Calculated properties

NdCdMg₂ (space group Fm-3m, No. 225); HSE06; energy of mixing from Mg3Nd and Cd3Nd in the Fm-3m structure: -5.273 meV/atom; Poisson's ratio (Hill average): 0.375; longitudinal speed of sound in a polycrystal: 4.925 km/s; transverse speed of sound in a polycrystal: 2.204 km/s; elastic Debye temperature: 251.4 K